Q: What does HSE06 give for a neutral missing La atom (v(La)) in intermetallic CaLaNi4In2 (Pmm2) (relative to the pure elements, supercell of 32 atoms) (remark: doubtful: it includes the strain energy of another functional's geometry)?
A: The E_form is 3.4 eV.